DFT results

According to r²SCAN+rVV10, the ligand transfer F* + Al(CH3)3 → CH3* + AlF(CH3)2, which hands CH3 to a top Al atom (originally bonded to 2 O and 2 F; already with 2 CH3 in place of as many F) on fluorinated α-Al2O3(0001), with 10.2 F per nm² (1.37 nm² cell) (remark: the starting surface has a lower form) has a C-Al separation at the saddle point (bond formed in the reaction) of 2.01 angstrom, an Al-F separation at the saddle point (bond formed in the reaction) of 2.30 angstrom, an Al-C separation at the saddle point (bond broken in the reaction) of 2.99 angstrom and a lower-bound estimate of the imaginary harmonic frequency at the transition state of 96 cm⁻¹.